Computed values

r2SCAN+U run on Fe3Ge2O8 (space group P21/c, #14), at 300 K finished: cutoff frequency for 50% of the phonon heat transport = 57 1/cm, cutoff frequency for 90% of the phonon heat transport = 118 1/cm
r2SCAN+U and HSE06 run on ZnNi2F6 (zinc nickel fluoride) (space group P42/mnm, #136) finished: wavenumber ν̃ of the most intense IR line = 425 1/cm, IIR of the strongest band = 886 km/mol, total IR intensity = 1940 km/mol, maximum polar-mode LO frequency ωLO = 540 1/cm
HSE06 + SOC run on Ba5As2O2 (space group Ima2, #46) finished: intrinsic σ/τ along the a axis at 900 K = 0.00021 ×10¹⁸ per Ω m s, σb/τ (undoped, 900 K) = 0.00014 ×10¹⁸ per Ω m s, σcc/τ at zero doping and T = 900 K = 0.00018 ×10¹⁸ per Ω m s
r2SCAN run on SrGa2P2 (strontium gallium phosphide) (space group P63/mmc, #194), at 300 K finished: lattice thermal conductivity (κl) along [100] = 12 W m-1 K-1, κL,b = 12 W m-1 K-1, κph ∥ c = 7.5 W m-1 K-1